First-principles data

Pt₄Sb₃As [P-6m2]; r2SCAN meta-GGA; width of hyperbolic range 0.00 eV; mean interband ε2 from 800 to 2500 nm 48
Sn₂FeSr₃O₉ [P-3m1]; r2SCAN+U; mean Bader basin volume (Sr) 16.2 Å³; mean Bader basin volume (Fe) 6.8 Å³; mean Bader basin volume (Sn) 9.1 Å³; mean Bader basin volume (O) 13.1 Å³
Cu₃BiO₄ [Pm-3n]; r2SCAN+U; absorption of a small sphere in water (400 to 700 nm) 3.6 μm²/μm³; absorption of a small sphere in water (700 to 1350 nm) 7.5 μm²/μm³
BiRh₂Ti₂Sb [Pm]; HSE06 hybrid DFT; computed band gap 1.35 eV
Au₃BaSb [Cmcm]; r2SCAN+rVV10; permittivity at 633 nm (ε1) -0.88; permittivity at 633 nm (ε2) 17
TaAg₃S₄ [P-43m]; r2SCAN+rVV10 shifted to the HSE06 gap; onset of direct absorption at 10 per μm 3.47 eV; direct absorption at 589 nm 0.00 per μm; efficiency of an ideal solar cell 0.5 μm thick by direct absorption 1.8 %
SrCa3Pd8 [R3m]; r2SCAN meta-GGA; resistivity times mean free path along worst axis 20.2 ×10⁻¹⁶ Ω m²
CuLuAs₂ [P4/nmm]; r2SCAN meta-GGA; reflectance (450 nm) 37 %; reflectance (550 nm) 46 %; reflectance (633 nm) 50 %; reflectance (650 nm) 50 %
Au₉AgCu₂ [P4/mmm]; r2SCAN meta-GGA; electrons per atom (filled shells, Cu 3d) 9.8; band centre from the Fermi level (filled shells, Cu 3d) -2.28 eV; electrons per atom (filled shells, Ag 4d) 9.9; band centre from the Fermi level (filled shells, Ag 4d) -4.59 eV; electrons per atom (filled shells, Au 5d) 9.8; band centre from the Fermi level (filled shells, Au 5d) -4.53 eV
CoCu₂SiS₄ [Pmn2₁]; r2SCAN meta-GGA; electron mass (along a) 2.8 m_e; electron mass (along c) 9.7 m_e; electron mass (along b) 14 m_e
AlCs₃P₂ [P2₁/c]; r2SCAN + spin-orbit coupling; valence spin splitting 0.00 meV; valence spin splitting coefficient α 0.00 eV Å; conduction spin splitting 0.00 meV; conduction spin splitting coefficient α 0.00 eV Å
MnSbF₂ [R-3m]; r2SCAN+U+rVV10; absorption of a small sphere in water (400 to 700 nm) 15 μm²/μm³; absorption of a small sphere in water (700 to 1350 nm) 0.49 μm²/μm³